wurtzite aluminium nitride [P6$_3$mc], Y–Li complex ($\mathrm{Y_{Al}}$–$\mathrm{Li_{Al}}$), charge -1, spin 1/2, about Cs symmetry, nucleus: N with 3 Al at 1.82 to 1.84 Å and 1 Li at 1.95 Å, 3.08 Å from the atom with the most spin, mean of 2 alike
functional: DD-PBE0 on HSE06 geometries
remark: the sign means little, as η is near 1
quadrupole coupling eQVzz/h of ¹⁴N: -0.54 MHz